DFT results

crystal	space group	method	result
AlNiY	P-62m, no. 189	DFT-r2SCAN	r.m.s. velocity on the Fermi surface 3.79 10⁵ m/s; ω_p (E ∥ a) 3.30 eV; ω_p,b 3.30 eV; plasma energy along the c direction 5.16 eV
D019 PtCo3	-	DFT-r2SCAN	r.m.s. velocity on the Fermi surface 5.59 10⁵ m/s; ω_p (E ∥ a) 5.38 eV; ω_p,b 5.38 eV; plasma energy along the c direction 6.27 eV
Al3Co2	P-3m1, no. 164	DFT-r2SCAN	r.m.s. velocity on the Fermi surface 4.04 10⁵ m/s
Sc6Co5	Immm	DFT-r2SCAN	r.m.s. velocity on the Fermi surface 3.02 10⁵ m/s; ω_p (E ∥ a) 2.45 eV; ω_p,b 2.84 eV; plasma energy along the c direction 1.67 eV
AlRhTa	Pnma, no. 62	DFT-r2SCAN	r.m.s. velocity on the Fermi surface 2.92 10⁵ m/s; ω_p (E ∥ a) 2.74 eV; ω_p,b 3.06 eV; plasma energy along the c direction 3.01 eV
RhMnSi	Pnma, no. 62	DFT-r2SCAN	r.m.s. velocity on the Fermi surface 4.60 10⁵ m/s; ω_p (E ∥ a) 3.16 eV; ω_p,b 3.52 eV; plasma energy along the c direction 3.06 eV
Co2ZrSi2	I4/mmm, no. 139	DFT-r2SCAN	r.m.s. velocity on the Fermi surface 4.96 10⁵ m/s; ω_p (E ∥ a) 3.76 eV; ω_p,b 3.76 eV; plasma energy along the c direction 5.58 eV
Al6Re	Cmcm, no. 63	DFT-r2SCAN	r.m.s. velocity on the Fermi surface 5.62 10⁵ m/s